{"formula": "Rb₃AgAu₂C₆N₆", "sg": "#2", "xc": "MS2", "remark": "doubtful: it includes the strain energy of another functional's geometry", "energy of mixing from RbAuC2N2 and RbAgC2N2 in the R-3 structure [meV/atom]": -0.619}